| Formula | Symmetry | Theory | Result |
|---|---|---|---|
| K3Pd2AuH7 | P2/m | r2SCAN+rVV10, from the Fermi surface | average plasma frequency 3.06 eV |
| AgAl4 | P63/mmc | r2SCAN+rVV10, from the Fermi surface | average plasma frequency 7.94 eV |
| La₃Ge₂IBr₂ | C2/m, monoclinic | r2SCAN+rVV10, from the Fermi surface | average plasma frequency 1.76 eV |
| Cu₂PdGa | F4̄3m, cubic | PBE, from the Fermi surface | average plasma frequency 8.26 eV |
| Y₃H₂S₂ | R3̄m, rhombohedral | r2SCAN, from the Fermi surface | average plasma frequency 4.43 eV |
| LuScSb | P4/nmm, tetragonal | r2SCAN+rVV10, from the Fermi surface | average plasma frequency 3.14 eV |
| PaRuB₂ | Pnma, orthorhombic | r2SCAN, from the Fermi surface | average plasma frequency 2.72 eV |
| Li₄ZnSi₂ | R3̄m, rhombohedral | a sum over the Fermi surface (r2SCAN on LDA's structure, without spin-orbit coupling) | average plasma frequency 3.37 eV; minimum directional plasma frequency 0.56 eV; highest Drude plasma frequency along any direction 4.10 eV; rms electron velocity at the Fermi level 7.83 10⁵ m/s; ρλ 35.3 10⁻¹⁶ Ω m²; resistivity times electron mean free path along the axis where the product is smallest 23.8 10⁻¹⁶ Ω m² |
| Y₂TaN₃ | C2/m, monoclinic | r2SCAN, from the Fermi surface | average plasma frequency 4.81 eV |
| Lu2Ir2Te | R-3m | r2SCAN, from the Fermi surface | average plasma frequency 2.24 eV |
| Sc₂Nb₂C₃ | R3̄m, rhombohedral | r2SCAN+rVV10, from the Fermi surface | average plasma frequency 3.38 eV |
| hexagonal ZrRuAs | - | r2SCAN+rVV10, from the Fermi surface | average plasma frequency 2.77 eV |